Simulation summary

formula & symmetry & method & average surface energy of the equilibrium crystal shape from slabs relaxed with a machine-learned potential rather than DFT [J m⁻²] & area fraction of the dominant facet family in the Wulff shape (MLIP-relaxed slabs, no DFT relaxation) [%] & equilibrium morphology flatness from MLFF-optimised slabs without DFT re-optimisation & Wulff shape elongation (MLIP-relaxed slabs, no DFT relaxation) & Wulff particle sphericity Ψ (surface slabs relaxed by a machine-learning force field, not DFT) \\
\hline
AlS (aluminum monosulfide) & R3m, no. 160 & a learned potential, on slabs that it relaxed and DFT didn't & 0.28 & 79 & 8.23 & 1 & 0.50 \\